DFT results

crystal, space group, case, functional, γ_surf [J m-2]
TlHfS2F (010) surface, P21/m, 3.6 Å film, r²SCAN, 0.4
GaVO4 (gallium orthovanadate), C2/m, "(001) face, 12.4 Å film", r²SCAN, 0.4
MgCd2S3, P-3m1, "(10-10) surface, 6.5 Å film", HSE06, 0.9
Y3PdAl3Si2 (10-10) surface, P-62m, 17.8 Å film, r²SCAN, 1.3